DFT results

Na₂BaTi₂Si₄O₁₄ (Ima2) / r²SCAN / crystal density 3.48 g/cm³; vs experiment: density 3.432 g/cm³ (batisite)
Cs₃TbBi₂Te₆ (C2/m) / HSE (remark: 4f levels left out) / calculated energy band gap 2.2 eV